Simulation summary

Compound  Space group  System  Functional  Remark  Result
RhPt2Pd2Au3  P2/m  -2% biaxial strain in the (001) plane  DFT-PBE  doubtful  density of states N(E) averaged over approximately EF ± 0.2 eV 1.273 states/eV per atom; maximum local spin moment 0.001 μ_B
Al5PtCo2Ru2  P4mm  uniaxial ε_[001] = +2.4%, ε⊥ = 0  DFT-PBE  -  density of states N(E) averaged over approximately EF ± 0.2 eV 0.419 states/eV per atom; spin polarization near the Fermi level 6.32 %; maximum local spin moment 0.375 μ_B; strain energy per atom 6.902 meV atom⁻¹; uniaxial normal stress (compression negative) 7.026 GPa